Simulation summary

compound  space group  system  method  result
monoclinic KBrF2  No. 12  -  DFT (r2SCAN)  ω_max(Γ) of the simulation cell 460.6 cm⁻¹
monoclinic RbSnH (rubidium tin hydride)  No. 11  -  PET-MAD-S 1.6 (machine-learned potential)  E_form -0.28 eV/atom
rhombohedral La-Sc compound La4Sc  No. 166  at 1 gigapascals  DFT (PBEsol)  lowest zone-center optical phonon frequency (negative if imaginary) 29.90 cm⁻¹
orthorhombic Na4BrCl3  No. 38  -  DFT (PBEsol)  electron band mass 0.47 mₑ